Formula, Symmetry, System, Functional, Remark, Result
wurtzite GaN, P63mc, "O on N's site, charge +1, atom: Ga with 3 N at 1.92 Å and 1 O at 2.03 Å, 2.0 Å from the defect", HSE06 ΔSCF on r2SCAN geometries, "such values missed their lab check, which had only other elements", Ga 2p BE shift vs. pristine crystal 0.93 eV
amorphous InGaZnO4, -, "Ga atom (neighbours O at 1.86, 1.90 and 1.90 Å; H at 1.54 Å; nearest metal Ga at 3.16 Å; 1.54 Å from the defect) at an O vacancy holding one H (charge -1; as H on metal; the missing O was bonded to 1 In and 2 Ga; nearest metals Ga at 1.5 Å, Zn at 1.6 Å, Zn at 2.3 Å, Ga at 2.5 Å and Ga at 3.0 Å)", LAK ΔSCF on r2SCAN geometries, "not checked against measurements; a learned potential made the glass; metals trap two of the electrons, and in HSE06 such forms are almost never as stable as charge +1; without the cell's charged background, about 0.2 eV higher per unit of positive charge", Ga 2p core-level shift (CLS) from the mean Ga binding energy in the pristine film 0.16 eV
a-InGaZnO (In:Ga:Zn = 1:2:1), -, "Ga atom (with a share of the trapped electrons; neighbours O at 1.92, 1.93 and 1.96 Å; nearest metal Ga at 2.58 Å; 1.51 Å from the defect) at an O vacancy (charge 0; the missing O was bonded to 2 Ga and 1 Zn; nearest metals Ga at 1.5 Å, Ga at 1.6 Å, Zn at 2.1 Å, Zn at 3.4 Å and Ga at 3.5 Å)", HSE06 ΔSCF on r2SCAN geometries, not checked against measurements; a learned potential made the glass, Ga 2p core-level shift (CLS) from the mean Ga binding energy in the pristine film 0.00 eV
amorphous In-Ga-Zn oxide (In:Ga:Zn = 1:3:2), -, "Ga atom (neighbours O at 1.86, 1.87, 1.92 and 1.96 Å; nearest metal Ga at 2.87 Å; 2.26 Å from the defect) at an O vacancy (charge +2; the missing O was bonded to 1 In and 2 Ga; nearest metals Ga at 2.3 Å, In at 2.3 Å, Ga at 2.8 Å, Ga at 3.2 Å and Ga at 3.2 Å)", HSE06 ΔSCF on r2SCAN geometries, "not checked against measurements; a learned potential made the glass; without the cell's charged background, about 0.2 eV higher per unit of positive charge", Ga 2p core-level shift (CLS) from the mean Ga binding energy in the pristine film 0.93 eV